Calculated properties

monoclinic Cu2SiS3 (Cc) by derived from the RPA on formation and cohesion (on PBEsol's orbitals) → RPA-calculated energy of formation per atom of sulfur -1.12 eV
wurtzite ZnS (#186) by derived from the RPA on formation and cohesion (on PBEsol's orbitals) → RPA-calculated energy of formation per atom of sulfur -1.98 eV